DFT results

Ti2NbSb (Ama2)
functional: PET-OMat-S (machine-learned potential)
formation energy: -0.36 eV per atom

InGa3Al2As2Sb4 (P1), P1 order with 36% unlike pairs
functional: r2SCAN meta-GGA
energy relative to the P1 order with 50% unlike pairs: 7.228 meV/atom